Calculated properties

| crystal | case | method | remark | Cartesian force constant of the bonded pair projected onto the bond axis [eV/Å²] | band composition (share of the assigned motion) [%] |
|---|---|---|---|---|---|
| (OH + H)/AlN(10-10) at full coverage (one OH atop each surface Al, one H atop each surface N) | band of the Al-O stretch of OH bonded to Al (mixed with the motion of the slab's own bonds; one mode per cell) at the reacting site after the step O-H* + Hf(NMe2)4 → O-Hf(NMe2)3* + HNMe2, in-plane cell area of 0.9 nm² | r2SCAN+rVV10 | noisy force constants; the product may have lower forms | 19.1 | 78 |